Computed values

formula	method	energy change from the start [eV]
Si: the Si(001) surface with 1 B, 1 Cl and 2 Si added, structure 7a0290	r²SCAN	-0.25
HfO2: polar orthorhombic HfO2 with 2 La and 2 H added, and 2 Hf and 1 O removed, in charge state −2, structure 23cb43	PBEsol	-4.57
SiC: 4H-SiC with 4 C and 1 H added, structure c54f9f	PBEsol	-6.96